Calculated properties

Crystal, System, Functional, Remark, Result
CaF2-type CoSi2, r2SCAN-optimized geometry, LAK, -, mean Fermi velocity vF 8.12 ×10⁵ m/s
a 3-atom Ag cluster on Ir(111), "lowest form found, unreacted with the surface", r2SCAN+rVV10, this method missed its lab check, "energy gain per atom on clustering of isolated adatoms (positive if clustering is favorable) 0.11 eV; reaction energy for cluster(N) → cluster(N−1) + isolated adatom, all adsorbed 0.25 eV; excess energy per atom relative to the bulk metal 0.10 eV; per-atom atomisation energy of the adsorbed cluster into gas-phase atoms, leaving the clean slab 3.07 eV"
alpha-Al2O3, "interstitial Cu, q = +1, defect density 1×10²⁰ cm⁻³, without phonon-carrier scattering, orientational average", r2SCAN + T-matrix and Boltzmann transport, "this method missed its lab check on dopants that give free carriers; the defect's scattering is probably a little low; rough, as an atom is too loosely held to be harmonic", lattice thermal conductivity κL at 300 K for a boundary mean free path of 20 nm 11.0 W/m·K; lattice thermal conductivity κL at 300 K for a boundary mean free path of 100 nm 17.5 W/m·K; lattice thermal conductivity κL at 300 K for a boundary mean free path of 1000 nm 25.3 W/m·K
a-InZnO (In:Zn = 1:3), "O atom (of a hydroxyl; neighbours Zn at 1.96 Å (which has 4 O), In at 2.08 Å (5 O); H at 0.976 Å; 0.98 Å from the defect) at interstitial H (charge -1; as a hydroxyl; nearest metals Zn at 2.4 Å, Zn at 2.4 Å, In at 2.5 Å, In at 2.6 Å and Zn at 3.4 Å)", HSE06 on r2SCAN geometries, "such values missed their lab check; a learned potential made the glass; it may ionize in a larger cell; metals trap two of the electrons, and in HSE06 such forms are almost never as stable as charge +1; the sign means little, as η is near 1", oxygen-17 quadrupolar coupling C_Q 6.96 MHz; η (EFG) 0.74
gas-phase EI fragmentation pathway WClBr3 + e⁻ → WBr3 + Cl⁺ + 2e⁻, -, ωB97M-V//ωB97X-D3(BJ), not checked against measurements, reaction threshold energy from thermochemistry at 0 K 16.83 eV
wurtzite AlN with Zn on 25% of the cation sites and Sn on 25% of the cation sites, "stress-free, one quasi-random Al24Zn12Sn12N48 cell, single domain", LDA, not checked against measurements, C11 306 GPa; C12 128 GPa; C13 104 GPa; C33 321 GPa; C44 79 GPa
"a single Ru adatom at a B step (with a triangular microfacet), with Cu in every third site of its edge, of Ru(0001)", -, r2SCAN+rVV10, the program warned about an electronic state; functionals disagree on its spin; the slab's magnetism may be an artefact; the added element's arrangement is assumed, energy at the lower step edge relative to the terrace -0.624 eV
"missing O atom with F added, near the boundary of amorphous Al2O3 on amorphous In3GaZn2O8", "within non-crystalline Al2O3, 1.3 Å from interface no. 1", HSE, one site in one model; a nearby site is lower; a lower state of another sort isn't counted; a lower structure may be missing; not checked against measurements, "E_bind (> 0 if bound) relative to interstitial F 4.8 Å into amorphous Al2O3, EF at VBM (a-In3GaZn2O8) 2.28 eV; Eb (positive if bound) vs. interstitial F 4.8 Å into amorphous Al2O3, EF at mid-gap of amorphous In3GaZn2O8 2.28 eV; F binding energy relative to interstitial F 4.8 Å into a-Al2O3, positive if bound, EF at the CBM of a-In3GaZn2O8 2.28 eV"
"Os–Os pair (neutral atoms, isolated)", "lowest electronic state found, relative to the separated-atom limit", scalar-relativistic ωB97M-V, not checked against measurements, interaction energy at a separation of 1 Å 291.9 eV
a-In–Ga–Zn–O with cation ratio In:Ga:Zn = 2:3:1, "Ga atom (neighbours O at 1.82, 1.84, 1.86 and 1.89 Å; nearest metal Zn at 2.87 Å; 2.94 Å from the defect) at interstitial H (charge +1; as a hydroxyl; nearest metals Ga at 2.4 Å, Ga at 2.7 Å, In at 2.7 Å, Zn at 2.8 Å and Ga at 2.9 Å)", r²SCAN, such values missed their lab check; a learned potential made the glass, nuclear quadrupole coupling constant C_Q of ⁷¹Ga 18.1 MHz; η (EFG) 0.77
4H-SiC, "K on the Si site, substitutional site 2a, coordination number 4 with C ligands, mean bond length at the site 1.88 Å", r²SCAN, the spin is unsure, "m_loc(K), q = -2, PAW-sphere projection 0.09 μ_B"
a-InGaO (In:Ga = 1:5), "Ga atom (bonded to 4 O; 3.97 Å from the defect) at an O vacancy (charge +2; the missing O was bonded to 1 In and 2 Ga; nearest metals Ga at 2.0 Å, In at 2.4 Å, Ga at 2.5 Å, Ga at 3.4 Å and Ga at 3.7 Å)", r²SCAN, "not checked against measurements; a learned potential made the glass; the structure isn't a minimum in HSE06; includes a lasting rearrangement of the glass; without the cell's charged background, about 0.2 eV higher per unit of positive charge; with the core hole its sign may differ", "Ga 1s BE shift (initial state only) vs. mean Ga BE of the defect-free film -0.25 eV; initial-state contribution to the Ga 1s binding energy shift, referenced to the same atom with no defect present -0.01 eV"
gaseous HfMe3, name: trimethylhafnium, ωB97X-D3(BJ), -, zero-point energy EZP 2.743 eV
the gas-phase reaction ZnMe(CH2Ph) → ZnMe + CH2Ph, -, a collision-limit estimate on CCSD(T)//PBE0-D3(BJ), not checked against measurements, upper limit of log10 k∞ (k∞ in s⁻¹) at 200 °C -11.9; upper limit of log10 k∞ (k∞ in s⁻¹) at 300 °C -6.7; upper limit of log10 k∞ (k∞ in s⁻¹) at 400 °C -3.0
the second transition state in the aqueous cleavage of the Si-H bond of Si(SiH3)2(OH)-H (a cluster model of silicon) by OH⁻, "3 further explicit waters, etchant at 1 mol/L, associative path; at this point: Si-H breaks and 2 H transfers", B3LYP-D4/C-PCM, -, silicon–hydrogen separation along the bond to the leaving group 2.528 angstrom; imaginary-mode frequency νi (magnitude) 1152 cm⁻¹
a free-standing (100) film of 6 cation layers cut from polar orthorhombic (Pca21) ZrO2, "polar axis c, bare", PBEsol on r2SCAN+rVV10 geometries, not checked against measurements, surface energy γ (mean of both faces) 1.46 J m-2; energy with respect to the bulk monoclinic (P21/c) phase 442.3 meV per cation; energy of the parent bulk crystal relative to the bulk monoclinic (P21/c) phase 52.3 meV per cation; size of the vacuum-level shift from one face to the other 0.00 eV
Mo(110) surface with a 1/2 ML (2×1) oxygen overlayer in threefold sites, "C atom (bonded to H, 2 C and Hf; one of 5 alike) of intact adsorbed HfCp(NMe2)3, areal coverage of 0.89 per square nanometer", r2SCAN ΔSCF on r2SCAN+rVV10 geometries, "its lab check passed, but had no case like this; at best metastable, as a reacted form is lower; the hole is probably overscreened in this small cell; a charge-transfer final state, so the main line may lie higher", "C 1s binding energy (referenced to the Fermi level, calibrated to one measured line) 285.02 eV"
"amorphous Si3N4 film surface with NH2 and NH site densities of 4.3 and 4.3 nm⁻², respectively", "reaction [C4H11O3Si]* + Mo(CO)6 → [C4H11O3Si]Mo(CO)5* + CO at a full inhibitor layer of butyltrihydroxysilane (bound by Si(nBu)(OH)3 + NH2* → SiC4H11O3* + NH3; 3.4 per nm²), 1.16 nm² supercell, gas pressure 10 Pa", transition-state theory on rev-vdW-DF2//r2SCAN+rVV10, "not checked against measurements; from a constrained structure, not a true saddle; its edge-sharing tetrahedra may be unusually reactive; one patch of a glass that a learned potential made; the slab has a lower form; with estimated vibrations", "activation energy of the reaction from the adsorbed state, from the local Arrhenius slope at 250 °C 1.84 eV; log10(k/s⁻¹) from the adsorbed state at 250 °C -5.5; log10 of the fraction of impinging molecules that react at 250 °C -18.9"
gas-phase dissociation CuCl(SMe2) → Cu(SMe2) + Cl, -, B2GP-PLYP-D3(BJ)//ωB97X-D3(BJ), not checked against measurements, dissociation energy at 0 K 4.99 eV
monoclinic HfO2, "Sr on the Hf site next to interstitial H, M_tot = 1 μ_B at q = 0, M_tot = 0 μ_B at q = -1", HSE06 + one-dimensional multiphonon theory, "one charge is never the lowest (negative U); the host also self-traps holes; from an extrapolated curve; near or past the s-wave limit, so it only shows fast capture; such values missed their lab check badly, and real capture can be far faster", "direct nonradiative multiphonon hole capture cross section at T = 300 K, initial charge state -1 2.4e-14 cm²; direct nonradiative multiphonon hole capture cross section at T = 150 K, initial charge state -1 4.4e-14 cm²; direct nonradiative multiphonon hole capture cross section at T = 450 K, initial charge state -1 1.6e-14 cm²; direct multiphonon rate coefficient for hole capture at T = 300 K into the defect with initial charge q = -1 1.6e-07 cm³/s; thermal activation energy of σp near 300 K, hole capture by the defect in charge state -1 -0.02 eV"
nitrogen incorporated in place of oxygen in an amorphous In-Ga-O network (In-to-Ga ratio of 2 to 1), "original O-site coordination: 1 Ga + 2 In at 1.85, 2.07 and 2.11 Å, respectively", r²SCAN, "a learned potential made the glass; not checked against measurements, and a related check on crystals missed; a single hole may be bound too weakly; one site in one model; may include the glass's own relaxation", effective Hubbard correlation energy U of the defect 0.81 eV
gas-phase reaction Zr(NMe2)3(NEt2) → ZrH(NMe2)3 + EtN=CHMe, -, PBE0-D3(BJ), -, "modulus of the imaginary harmonic frequency of the transition structure 208 cm⁻¹; r‡(C···H), breaking 2.227 angstrom; r‡(Zr···N), breaking 2.403 angstrom; Zr-H distance of the forming bond at the TS 1.951 angstrom"
(01-12) surface of InF3, "reaction In(NMe2)* + 2 F* → In vacancy + InF2(NMe2)(g) at a top In atom (originally bonded to 6 F), 1.17 nm² slab cell", ωB97M-V//r2SCAN+rVV10, not checked against measurements, etch product desorption energy 5.00 eV
reaction Ru(NH2)3(g) + e⁻ → Ru(NH2)2(g) + NH2⁺(g) + 2e⁻, -, ωB97M-V//ωB97X-D3(BJ), not checked against measurements; a ground state's spin is unsure, reaction threshold energy from thermochemistry at 0 K 14.37 eV